Simulation summary

compound, case, method, remark, initial-state ΔBE(O 1s) vs. the O mean in the defect-free film [eV]
a-InGaZnO4 obtained at a quenching rate of 270 K ps⁻¹, "O atom (neighbours Zn at 1.93 Å (which has 4 O), Zn at 1.98 Å (5 O), Ga at 2.07 Å (6 O), In at 2.11 Å (6 O)), quenched structure 1, no defects", DFT (r2SCAN), not checked against measurements; a learned potential made the glass, 0.64